According to r2SCAN meta-GGA, Hf4Ta4SiGe3 (Amm2) has a N(E) within ~0.4 eV of E_F of 0.421 states/eV per atom.